Task: estimate the GGA-PBEsol result for the (11-20) surface of Ti3MoC4 in R-3m (7.6 Å film).
Answer: DOS within ~0.2 eV of E_F 0.380 states/eV per atom

Task: estimate the HSE06 hybrid DFT result for LaAgAl4Ge2 in R-3m.
Answer: DOS within ~0.2 eV of E_F 0.183 states/eV per atom

Task: estimate the GGA-PBEsol result for Ti4In2C (001) in I41/amd, no. 141 (6.4 Å thick film).
Answer: DOS within ~0.2 eV of E_F 0.982 states/eV per atom

Task: estimate the r2SCAN meta-GGA result for a slab model of the (110) surface of CrRh4 (parent-cubic {210} orientation, with a thickness of about 13 Å) (remark: doubtful).
Answer: DOS within ~0.2 eV of E_F 1.137 states/eV per atom, spin polarisation near the Fermi level 25.72 % and largest on-site spin moment 2.963 Bohr magnetons

Task: estimate the HSE06 hybrid DFT result for Ca3Ir2Ge4 (010) in C2/m, no. 12 (8.6 Å thick film).
Answer: DOS within ~0.2 eV of E_F 0.283 states/eV per atom

Q: What does GGA-PBEsol give for Mg5Pt3 (100) in I4/mcm, no. 140 (10.2 Å thick film) (remark: doubtful)?
A: The DOS within ~0.2 eV of E_F is 0.393 states/eV per atom.

Q: What does HSE12s give for the (110) surface of CaLaCuGa in F-43m (5.1 Å film)?
A: The DOS within ~0.2 eV of E_F is 0.761 states/eV per atom.

Task: estimate the HSE06 hybrid DFT result for MgTm in Pm-3m, no. 221.
Answer: DOS within ~0.2 eV of E_F 2.716 states/eV per atom, spin polarisation near the Fermi level -75.48 % and largest on-site spin moment 1.537 Bohr magnetons